We ran r²SCAN on a (023) slab of orthorhombic Sc₄GeSe₂ (Cmcm) and found that its specific surface energy is 0.87 J/m².

We ran r2SCAN, with independent particles on tetragonal Ru₂Al₃ (I4/mmm) and found that its Im(ñ) of the film at 193 nm is 2.16, its film n at 193 nm is 2.60 and its thickness needed to block 193 nm light to OD 3 is 47 nm.

When a (114) slab of orthorhombic La₃Pd₄Ge₄ (Immm) is calculated with r²SCAN, the specific surface energy is 1.01 J/m².

When Sn2Ge2O7 (P-1) is calculated with r2SCAN+rVV10, the magnetic moment per atom is 0.00 μB per atom.

We ran r²SCAN on CuMg2V2O8 (P21/c) and found that its frequency of the lowest-lying optic mode at the zone centre is 117 1/cm.

When tetragonal Cu₂InAlS₄ (I4̄) is calculated with r2SCAN+rVV10, the calculated energy band gap is 1.19 eV.

We ran r²SCAN on Zr2V2C3 (C2/m) and found that its volume per atom is 12.4 A^3/atom.

We ran r2SCAN, with independent particles on rhombohedral Sc₄SiTe₃ (R3̄m) and found that its Im(ñ) of the film at 365 nm is 1.52 and its film n at 365 nm is 2.75.

We ran an optimally tuned hybrid (PBE-based, with a spin-orbit correction) on Cu2MgSiSe2S2 (C2) and found that its calculated Eg,dir − Eg,fund (OT hybrid functional) is 0.00 eV.

When tetragonal Pb₂PtO₆ (P4₂/mnm) is calculated with r²SCAN, the volume per atom is 13.0 A^3/atom.

When orthorhombic TcNi₂ (Immm) is calculated with r²SCAN, the E_f is 0.02 eV atom⁻¹.

When cubic AgSe₂ (Pa3̄) is calculated with HSE, the calculated energy band gap is 0.00 eV.

When orthorhombic Ru₇Ge (Cmmm) is calculated with r2SCAN, with independent particles, the Im(ñ) of the film at 248 nm is 3.29 and the film n at 248 nm is 1.29.

We ran r²SCAN on orthorhombic Sc₂Si₃ (Fdd2) and found that its E_f is -0.61 eV atom⁻¹.

We ran r2SCAN, from the optical spectrum on FeSiB (C2/m) and found that its plasma frequency of the conduction electrons is 1.70 eV.

When orthorhombic Sc₇Au₂Te₂ (Imm2) (temperature: 300, mass of: Au, mass: 45.0) is calculated with Boltzmann equation in the hybrid HSE06, with Au's mass set to 45 (remark: without scattering by electrons; metallic, and in good metals electrons carry most of the heat; the lattice part leaves out scattering by electrons, so may be too high), the lattice thermal conductivity along the b axis at 300 K from the Boltzmann transport equation in HSE06 with the atomic mass of one element changed is 2.36 W/(m K) and the c-axis κL at 300 K (HSE06, phonon BTE, one element's mass modified) is 1.93 W/(m K).

We ran r²SCAN on monoclinic MnIr₂ (Cm) and found that its middle principal plasma frequency normalised by the highest is 0.74, its solar absorptivity of a planar surface is 33 %, its luminous transmittance in daylight (10 nm film) is 12 %, its plasmonic FOM (−Re ε/Im ε) at 633 nm is 0.08, its reflectivity at 633 nm is 64 % and its reflectance contrast between polarisations at 633 nm is 5 points.

We ran HSE on orthorhombic Ag₂SnTe₂Se (Cmc2₁) and found that its calculated minimum direct band gap is 0.54 eV.

We ran Boltzmann equation in PBEsol on full-Heusler Fe₂VAl (temperature: 300) and found that its average fractional linewidth Γ/ω at T = 300 K from the phonon BTE with PBEsol force constants is 0.23 % and its coherence fraction κC/κL at 300 K (PBEsol, BTE) is 0.25 %.

We ran AMSET without the carriers' screening of phonons (r2SCAN's bands fitted to HSE06's, with spin-orbit coupling) on tetragonal MgHgTe₂ (I4̄2d) (temperature: 600, bands: hse06, carriers: holes, doping: 19) and found that its AMSET hole drift mobility at T = 600 K is 11 cm2/V·s, its μh (AMSET, 600 K, second-best axis) is 11 cm2/V·s, its ratio of POP to total scattering rate for holes in the pristine crystal at T = 600 K is 97 %, its Fröhlich scattering rate for holes in the pristine material at 600 K is 222.1 per ps, its μp from AMSET at 600 K and 10¹⁹ holes/cm³ is 11 cm2/V·s and its AMSET electrical conductivity at 600 K for a hole concentration of 10¹⁹ cm⁻³ is 17 S/cm.

When CaRhAs2 (Cmcm) is calculated with r2SCAN+rVV10, the plasma frequency for light polarized along a is 4.90 eV, the b-axis plasma frequency is 1.98 eV, the ħω_p,c is 4.40 eV and the maximum plasma frequency over all directions is 4.90 eV.

We ran r2SCAN+U on tetragonal MgNi₂O₄ (I4₁/amd) and found that its mean free path at which the normalized cumulative κph reaches 0.5 at 300 K in r²SCAN+U BTE calculations is 78.5 nm and its Γ_4ph/Γ_total of heat-carrying phonons at 300 K (r2SCAN+U, BTE) is 2.3 %.

When rhombohedral InGeSe₃ (R3̄) (temperature: 600, bands: hse06, carriers: electrons, doping: 19) is calculated with r2SCAN's bands fitted to HSE06's (with spin-orbit coupling), the HSE06 band gap of the underlying bands, including spin–orbit coupling is 1.41 eV.

When orthorhombic V₅Cr (Cmmm) is calculated with r²SCAN, the E_f is 0.01 eV atom⁻¹.